DFT results

## monoclinic lithium iron(III) diphosphate (P21, No. 4)
HSE06 results
clamped-ion dielectric permittivity ε(∞): 2.89
refractive index n: 1.70
Δn: 0.062
reflectivity below the band gap: 0.067
electronic polarizability volume: 11.9 Å³ per formula unit

## monoclinic Ge2V2O7 (C2/c, No. 15)
r2SCAN+U and HSE06 results
clamped-ion dielectric permittivity ε(∞): 3.49
ε_ion: 4.54
refractive index n: 1.87
Δn: 0.100
reflectivity below the band gap: 0.092
electronic polarizability volume: 15.2 Å³ per formula unit

## Ga2GeO4F2 (Pnma)
HSE06 results
clamped-ion dielectric permittivity ε(∞): 3.02
refractive index n: 1.74
Δn: 0.025
reflectivity below the band gap: 0.072
electronic polarizability volume: 9.43 Å³ per formula unit

## tetragonal La4K5Si4O16F (I-4, No. 82)
r²SCAN results
clamped-ion dielectric permittivity ε(∞): 3.11
ε_ion: 9.06
refractive index n: 1.76
Δn: 0.003
reflectivity below the band gap: 0.076
electronic polarizability volume: 42.7 Å³ per formula unit

## rhombohedral magnesium orthotellurate (R-3, No. 148)
r²SCAN results
clamped-ion dielectric permittivity ε(∞): 3.12
ε_ion: 5.58
refractive index n: 1.77
Δn: 0.014
reflectivity below the band gap: 0.077
electronic polarizability volume: 10.9 Å³ per formula unit

## tetragonal NbCu2AgSe4 (P-42m, No. 111)
HSE06 results
clamped-ion dielectric permittivity ε(∞): 6.01
refractive index n: 2.45
Δn: 0.115
reflectivity below the band gap: 0.177
electronic polarizability volume: 28.8 Å³ per formula unit

## monoclinic Ga2Ba4O7 (P21/c, No. 14)
r²SCAN results
clamped-ion dielectric permittivity ε(∞): 3.67
ε_ion: 20.0
refractive index n: 1.92
Δn: 0.019
reflectivity below the band gap: 0.099
electronic polarizability volume: 25.6 Å³ per formula unit

## Zr2FeNiSb2 (R3m)
r²SCAN results
clamped-ion dielectric permittivity ε(∞): 19.0
ε_ion: 9.45
refractive index n: 4.36
Δn: 0.010
reflectivity below the band gap: 0.393
electronic polarizability volume: 23.1 Å³ per formula unit

## monoclinic AgNbP2O8 (C2/m, No. 12)
HSE06 results
clamped-ion dielectric permittivity ε(∞): 3.06
refractive index n: 1.75
Δn: 0.100
reflectivity below the band gap: 0.074
electronic polarizability volume: 17.6 Å³ per formula unit

## monoclinic GaBaSbS4 (P21/m, No. 11)
r2SCAN and r2SCAN+rVV10 results
clamped-ion dielectric permittivity ε(∞): 5.48
ε_ion: 10.8
refractive index n: 2.34
Δn: 0.168
reflectivity below the band gap: 0.161
electronic polarizability volume: 26.9 Å³ per formula unit

## monoclinic GaAuS2 (Cc, No. 9)
r²SCAN results
clamped-ion dielectric permittivity ε(∞): 6.87
ε_ion: 2.48
refractive index n: 2.62
Δn: 0.189
reflectivity below the band gap: 0.200
electronic polarizability volume: 13.9 Å³ per formula unit

## monoclinic GeSiS3 (P21/c, No. 14)
r2SCAN and r2SCAN+rVV10 results
clamped-ion dielectric permittivity ε(∞): 5.85
ε_ion: 4.98
refractive index n: 2.42
Δn: 0.343
reflectivity below the band gap: 0.172
electronic polarizability volume: 17.1 Å³ per formula unit

## monoclinic AlP2O6F (C2/c, No. 15)
r²SCAN results
remark: has imaginary modes
clamped-ion dielectric permittivity ε(∞): 2.34
refractive index n: 1.53
Δn: 0.006
reflectivity below the band gap: 0.044
electronic polarizability volume: 9.09 Å³ per formula unit
ω_LO,max: 1421 cm⁻¹

## rhombohedral Sr7HfB6O18 (R-3, No. 148)
HSE06 results
clamped-ion dielectric permittivity ε(∞): 2.87
refractive index n: 1.69
Δn: 0.021
reflectivity below the band gap: 0.066
electronic polarizability volume: 38.9 Å³ per formula unit

## ZnBe2Te3 (Cc)
HSE06 results
clamped-ion dielectric permittivity ε(∞): 7.01
refractive index n: 2.65
Δn: 0.015
reflectivity below the band gap: 0.204
electronic polarizability volume: 23.4 Å³ per formula unit

## rhombohedral ZnCdTe2 (R3m, No. 160)
r2SCAN and r2SCAN+rVV10 results
clamped-ion dielectric permittivity ε(∞): 7.74
ε_ion: 2.88
refractive index n: 2.78
Δn: 0.014
reflectivity below the band gap: 0.222
electronic polarizability volume: 20.7 Å³ per formula unit